DFT results

Calculations on the Ir_Zn defect in zinc telluride (ZnTe) in F-43m, cubic with DD-RSH-CAM yield a ZPL for capture of a valence-band hole (initial charge state -1) of 1.55 eV, a lattice relaxation energy for hole capture by the -1 charge state of 0.38 eV, a mean phonon energy ħω for hole capture at q = -1 of 14 meV, a lower limit of the Huang-Rhys parameter for hole capture at q = -1 of 27.6, a ΔEb (classical, nonradiative hole capture, q = -1) of 0.90 eV and a peak emission energy Eem for hole capture at charge -1 (if radiative) of 1.17 eV.

With HSE06, we obtain for the Ta_i defect in ordered In0.25Al0.75P in P-43m, cubic (alloy with an ordered atomic arrangement) (remark: a lower state may be missing; this method missed its lab check on levels) a ZPL for capture of a valence-band hole (initial charge state +1) of 1.27 eV, a lattice relaxation energy for hole capture by the +1 charge state of 0.17 eV, a mean phonon energy ħω for hole capture at q = +1 of 38 meV, a lower limit of the Huang-Rhys parameter for hole capture at q = +1 of 4.3, a ΔEb (classical, nonradiative hole capture, q = +1) of 1.84 eV and a peak emission energy Eem for hole capture at charge +1 (if radiative) of 1.10 eV.

With DD-RSH-CAM, we obtain for the Fe_i defect in ordered In0.25Al0.75As in P-43m, cubic (alloy with an ordered atomic arrangement) (remark: a lower state may be missing; this method missed its lab check on levels) a ZPL for capture of a valence-band hole (initial charge state +1) of 1.48 eV, a lattice relaxation energy for hole capture by the +1 charge state of 0.35 eV, a mean phonon energy ħω for hole capture at q = +1 of 29 meV, a lower limit of the Huang-Rhys parameter for hole capture at q = +1 of 12.1, a ΔEb (classical, nonradiative hole capture, q = +1) of 0.89 eV and a peak emission energy Eem for hole capture at charge +1 (if radiative) of 1.12 eV.

With r²SCAN with HSE06 band edges, we obtain for the Au_B defect in cubic BAs in F-43m, cubic a ZPL for capture of a valence-band hole (initial charge state -1) of 1.03 eV, a lattice relaxation energy for hole capture by the -1 charge state of 0.09 eV, a mean phonon energy ħω for hole capture at q = -1 of 69 meV, a lower limit of the Huang-Rhys parameter for hole capture at q = -1 of 1.2, a ΔEb (classical, nonradiative hole capture, q = -1) of 2.60 eV and a FWHM at 300 K of the luminescence from hole capture by a centre of charge -1 of 0.19 eV.

Calculations on the Ca_Zr defect in ordered Hf0.5Zr0.5O2 in P-1, triclinic (alloy with an ordered atomic arrangement) with r²SCAN with HSE06 band edges + a polaron self-interaction correction (remark: a charge may not be stable) yield an E_ZPL (electron capture, initial charge -1) of 4.20 eV, a reorganization energy for electron capture by the q = -1 defect of 1.14 eV, an average vibrational quantum for electron capture by a centre of charge -1 of 50 meV, a lower limit of the Huang-Rhys parameter for electron capture at q = -1 of 22.7, a classical energy barrier to non-radiative electron capture by the defect in charge state -1 of 2.04 eV and a luminescence band width at 300 K for capture of an electron by the defect with charge -1 of 0.65 eV.

With DD-RSH-CAM, we obtain for Pd on Ge's site in rutile GeO2 in P42/mnm a ZPL for capture of a valence-band hole (initial charge state -1) of 3.49 eV, a lattice relaxation energy for hole capture by the -1 charge state of 1.12 eV, a mean phonon energy ħω for hole capture at q = -1 of 85 meV, a lower limit of the Huang-Rhys parameter for hole capture at q = -1 of 13.2, a ΔEb (classical, nonradiative hole capture, q = -1) of 1.25 eV and a peak emission energy Eem for hole capture at charge -1 (if radiative) of 2.37 eV.

Calculations on Ni on Ga's site in Ga3AlP4 in P-43m (an ordered alloy) with DD-RSH-CAM (remark: this method missed its lab check on levels) yield an E_ZPL (electron capture, initial charge 0) of 2.16 eV, a reorganization energy for electron capture by the q = 0 defect of 0.14 eV, an average vibrational quantum for electron capture by a centre of charge 0 of 39 meV, a lower limit of the Huang-Rhys parameter for electron capture at q = 0 of 3.6, a classical energy barrier to non-radiative electron capture by the defect in charge state 0 of 7.26 eV and a photoluminescence peak energy for radiative recombination of a conduction-band electron with the defect in charge state 0 of 2.02 eV.

With r²SCAN with HSE06 band edges, we obtain for the Mn_Al defect in yttrium aluminum nitride (YAl3N4) in Cm, monoclinic (chemically ordered alloy, 2a site, 4 N neighbors, mean bond length 1.95 Å) (remark: this method missed its lab check on levels) a ZPL for capture of a valence-band hole (initial charge state -1) of 2.08 eV, a lattice relaxation energy for hole capture by the -1 charge state of 0.68 eV, a mean phonon energy ħω for hole capture at q = -1 of 67 meV, a lower limit of the Huang-Rhys parameter for hole capture at q = -1 of 10.2, a ΔEb (classical, nonradiative hole capture, q = -1) of 0.72 eV and a FWHM at 300 K of the luminescence from hole capture by a centre of charge -1 of 0.54 eV.